[r2SCAN+U] tetragonal FeAl2O4 [No. 141], at a temperature of 600 K: cubic forces at classical thermal displacements percent of harmonic = 18, four phonon percent of heat carrying phonons scattering = 12, tunnelling percent of conductivity = 14
[HSE06 + spin-orbit coupling] hexagonal Ba3SrTa2O9 [No. 194], conduction-band electrons: Seebeck coefficient at 300 K (doping 1e+18 per cm³) = -564 μV/K, Seebeck coefficient at 300 K (doping 1e+19 per cm³) = -370 μV/K, Seebeck coefficient at 300 K (doping 1e+20 per cm³) = -210 μV/K, Seebeck coefficient at 300 K (doping 1e+21 per cm³) = -98 μV/K